{"formula": "SiO₂(101) (α-cristobalite, single SiOH: 4.9 nm⁻²)", "case": "surface O atom (bonded to H and Si, and to W of the adsorbate; 0.1 Å above the adsorbate-free surface's top heavy atom) beside the adsorbed product of the step W(CO)6 → W(CO)5* + CO, areal coverage of 0.61 per square nanometer", "xc": "r²SCAN on r²SCAN+rVV10 geometries", "remark": "the product may have lower forms", "Bader effective charge of oxygen in the ground state [e]": -1.49, "Bader charge of O with the core hole (hole charge included) [e]": -0.91}
{"formula": "TaB2", "sg": "P6/mmm", "case": "Zn on B's site", "xc": "RPBE on r²SCAN geometries", "remark": "not checked against measurements", "heat of solution of zinc (references: bulk Zn and bulk B) [eV]": 2.82}
{"formula": "C on O's site near the interface of amorphous SiO2 on β-Ga2O3(-201)", "case": "3.2 Å into the β-Ga2O3 from interface 1", "xc": "DFT-r2SCAN", "remark": "one site in one model; a metastable level in HSE06; includes a wider rearrangement of the stack; the same calculation in HSE06 missed its lab check", "Fermi-level position of the +3/+2 charge-state crossover above the β-Ga₂O₃ VBM [eV]": 1.05, "Fermi-level position of the +2/+1 charge-state crossover above the β-Ga₂O₃ VBM [eV]": 2.27}
{"formula": "H-covered Ge(001)-2×1", "case": "reaction Si3H8(g) + H* → Si2H5* + SiH4(g) (exchange with a surface group; the molecule's Si atom gives one of its own H atoms to the leaving group, and takes the surface's) at a surface Sn atom next to Ge, 2.56 nm² cell", "xc": "transition-state theory on rev-vdW-DF2//r²SCAN+rVV10", "remark": "not checked against measurements; a lower path may exist", "log10 of the reaction rate per free site in s⁻¹ from the gas at 1 Torr and 300 °C": -9.6, "log10 of the reaction rate per free site in s⁻¹ from the gas at 1 Torr and 400 °C": -7.9, "log10 of the reaction rate per free site in s⁻¹ from the gas at 1 Torr and 500 °C": -6.7, "log10 of the rate coefficient in s⁻¹ for crossing the barrier out of the adsorbed state at 300 °C": -0.9, "log10 of the rate coefficient in s⁻¹ for crossing the barrier out of the adsorbed state at 400 °C": 1.2, "log10 of the rate coefficient in s⁻¹ for crossing the barrier out of the adsorbed state at 500 °C": 2.8}
{"formula": "amorphous phase of In-Ga-Zn-O with 3:2:1 cation stoichiometry", "case": "Ga atom (neighbours O at 1.85, 1.89, 1.97 and 2.18 Å; H at 1.67 Å; nearest metal In at 3.05 Å; 1.67 Å from the defect) at an O vacancy holding one H (charge +1; as H on metal; the missing O was bonded to 1 In, 1 Ga and 1 Zn; nearest metals Ga at 1.7 Å, In at 2.0 Å, Zn at 3.2 Å, Ga at 3.2 Å and In at 3.7 Å)", "xc": "HSE06 ΔSCF on r²SCAN geometries", "remark": "not checked against measurements; a learned potential made the glass; includes a lasting rearrangement of the glass; without the cell's charged background, about 0.2 eV higher per unit of positive charge", "ΔBE(Ga 2p) relative to the Ga mean in the defect-free film [eV]": 0.33}
{"formula": "Ru(acac)2(CO)2 adsorbed on Ru(0001) precovered with 15.7 Zn per nm²", "case": "1.59 nm² cell, acac: acetylacetonate", "xc": "rev-vdW-DF2", "remark": "this method missed its lab check on clean surfaces; it binds differently on the clean surface", "change in adsorption energy relative to the clean surface (positive = weaker binding) [eV]": 2.38}
{"formula": "gas-phase reaction Al(CH3CH(CH3)O)(CH3)2 + SiCl(OSiH3)3 → Al(CH3)2Cl + Si(OSiH3)3(OCH(CH3)2)", "case": "second reactant: a molecular model of a chloride; surface modeled: silica", "xc": "ωB97M-V//ωB97X-D3(BJ)", "remark": "not checked against measurements", "reaction free energy ΔG at 200 °C and 1 bar [kJ mol⁻¹]": -41.4, "reaction free energy ΔG at 300 °C and 1 bar [kJ mol⁻¹]": -39.8, "reaction free energy ΔG at 400 °C and 1 bar [kJ mol⁻¹]": -38.3}
{"formula": "the aqueous cleavage of the Ge-Ge bond of GeH2(GeH3)-GeH3 (a cluster model of germanium) by HF", "case": "no further explicit waters, etchant at 1 mol/L, direct path with no adduct", "xc": "r²SCAN-D4/SMD//B3LYP-D4", "remark": "this method missed its lab check", "G(reactant complex) − G(separated reactants) at 25 °C [kJ mol⁻¹]": 20.1, "Gibbs energy of the transition state relative to the separated reactants (Ge-F forming, Ge-Ge breaking and H transfer, 25 °C) [kJ mol⁻¹]": 183.1, "Gibbs energy ΔG of the post-reactive complex relative to the reactants at infinite separation (25 °C) [kJ mol⁻¹]": 3.5}
{"formula": "H interstitial in 1:1:2 (In:Ga:Zn) amorphous In-Ga-Zn oxide", "case": "model 5 (162 atoms/cell)", "xc": "HISS + transition-state theory with r²SCAN prefactors", "remark": "a learned potential made the glass; the activation energy is too high, to judge by measurements", "log10 D0 (cm²/s), q = +1, 100–400 °C": -1.2}
{"formula": "amorphous Ga-Zn oxide (Ga:Zn = 1:1)", "case": "O atom (bonded to 2 Ga and 2 Zn; 2.85 Å from the defect) at an O vacancy holding one H (charge +1; as H on metal; the missing O was bonded to 1 Ga and 2 Zn; nearest metals Ga at 1.7 Å, Zn at 2.0 Å, Zn at 2.2 Å, Zn at 2.9 Å and Zn at 3.8 Å)", "xc": "DFT-r2SCAN", "remark": "not checked against measurements; a learned potential made the glass; without the cell's charged background, about 0.2 eV higher per unit of positive charge; with the core hole its sign may differ", "O 1s BE shift (initial state only) vs. mean O BE of the defect-free film [eV]": 0.86, "initial-state O 1s core-level binding energy shift relative to the same atom in the defect-free structure [eV]": 0.34}
{"formula": "an adatom of F on free-standing monolayer WS2 (2H) under 2% biaxial compression", "xc": "DFT-HSE06", "remark": "such sites, shapes and spins missed their lab check", "μ_spin, net, at charge +1 [μ_B]": 0.0, "shortest F–S bond length, charge state +1 [Å]": 1.58, "vertical distance of F above the outermost atomic plane, charge +1 [Å]": 1.41, "Bader charge of the F atom in charge state +1 [e]": -0.67, "μ_spin, net, at charge 0 [μ_B]": 1, "shortest F–S bond length, charge state 0 [Å]": 1.87}
{"formula": "beta-trisilicon tetranitride", "case": "C_N–Mg_Si pair, most stable configuration of each charge state", "xc": "DD-r²SCAN", "remark": "not checked against measurements", "min eig(Pij), elastic dipole tensor, q = -1, EF − E_VBM = 0 (positive for expansion) [eV]": 4.4, "middle eigenvalue of the elastic dipole tensor, charge state -1, EF at the valence band maximum (positive for lattice expansion) [eV]": 18.0, "P1 in the -1 charge state for EF = Ev (elastic dipole principal values ordered P1 ≥ P2 ≥ P3, positive for dilatation of the crystal) [eV]": 24.4}